First-principles data

crystal & system & theory & min. W-W bond distance [Å] & longest W–W bond length [Å] & shortest W(surface)–C(adsorbate) bond length [Å] & maximum bond length r$_{max}$(W–C_ads) [Å] \\
\hline
pristine tungsten (110) substrate & surface W atom (bonded to 10 W, and to 2 C of the adsorbate; 0.1 Å above the adsorbate-free surface's top heavy atom) beside intact adsorbed C2H4, adsorption density 0.88 nm⁻² & r²SCAN+rVV10 & 2.72 & 3.19 & 2.17 & 2.45 \\